DFT results

Zn on Ga's site next to a vacancy of P in zinc-blende GaP (space group F-43m) (charge +1, spin 1/2, about C3v symmetry, nucleus: P with 4 Ga at 2.32 to 2.39 Å, 2.32 Å from the atom with the most spin, mean of 6 alike) was studied in PBEsol on HSE06 geometries (remark: this charge is never the stable one; the isotropic part lacks core polarization; in a test radical the isotropic part was over 25% off the all-electron value), where its isotropic ³¹P hyperfine coupling a equals 3.29 MHz and its axial ³¹P hyperfine coupling b (A∥ = a + 2b) equals 3.50 MHz.